First-principles data

DFT-LDA gives γ-silicon nitride (Fd3̄m, No. 227) a relative total energy (I4̄3d phase taken as zero) of -24.64 meV per atom.